Calculated properties

1. Al3Ag (P4/nmm, No. 129), (110)-oriented surface, film 6.1 angstroms in thickness: mBEEF (remark: doubtful: it includes the strain energy of another functional's geometry) surface energy 1.03 J/m²
2. TlBr (P6_3/mmc, No. 194), (11-20)-oriented surface, film 11.2 angstroms in thickness: sX-LDA (remark: doubtful: it includes the strain energy of another functional's geometry) surface energy 0.18 J/m²
3. Mo4V3 (I4/mmm, No. 139), (100)-oriented surface, film 4.6 angstroms in thickness: MACE-MPA-0 (machine-learned potential) surface energy 3.22 J/m²
4. Ni2Pt2CoMn (P2/m, No. 10), (001)-oriented surface, film 12.7 angstroms in thickness: DFT-LDA (remark: doubtful: it includes the strain energy of another functional's geometry) surface energy 2.12 J/m²